At the r²SCAN level, hexagonal sulfate of potash [P6₃mc, No. 186] shows a theoretical density of 2.46 g/cm^3, a signed distance to the hull of all other phases (positive above) of 42 meV/atom and an energy of cohesion of 4.27 eV/atom. In experiments on K2SO4 (arcanite, Pnma), the density is 2.66 g/cm³ (298 K).